DFT results

intermetallic CoPt7 (space group No. 139) ((001) in-plane biaxial strain of -0.8%) was studied in DFT (r2SCAN), where its net magnetic moment equals 0.49 μB per atom.
Within DFT (PBEsol), Ru3Co5 (space group Cmmm) is found to have a formation energy of 0.15 eV per atom.
indium gallium oxide (InGaO3) (space group No. 15) was studied in DFT (r2SCAN), where its calculated band gap equals 2.06 eV. In experiments on InGaO3 (β-Ga2O3 type, C2/m), the band gap is 3.3 eV (approximate).
C28H18N6 (space group No. 2) (external pressure of 1.5 GPa) was studied in ωB97X (remark: doubtful), where its calculated smallest direct gap equals 4.732 eV.